Simulation summary

transition-state theory on ωB97M-V//r²SCAN+rVV10 gives the reaction O-[C4H12NSi]* + Hf(MeCp)2Me(OMe) → O-Hf(MeCp)2(OMe)* + [C4H12NSi]Me (Hf(MeCp)2Me(OMe) = methoxo(methyl)bis(methylcyclopentadienyl)hafnium) at a full inhibitor layer of bis(dimethylamino)dimethylsilane (bound by SiMe2(NMe2)2 + H* → SiC4H12N* + C2H7N; 2.1 per nm²), less one molecule per cell, on amorphous SiO2 with 4.1 OH per nm² (1.45 nm² cell, gas at 10 Pa) (remark: not checked against measurements; a higher saddle may lie on the way; from a constrained structure, not a true saddle; one patch of a glass that a learned potential made; the reference layer relaxed to a lower form; the slab has a lower form; with estimated vibrations) a log10 of the net rate per site in s⁻¹, ignoring competing reactions (150 °C) of -27.2, a log10 of the net rate per site in s⁻¹, ignoring competing reactions (250 °C) of -22.7 and a log10 of the net rate per site in s⁻¹, ignoring competing reactions (350 °C) of -19.7.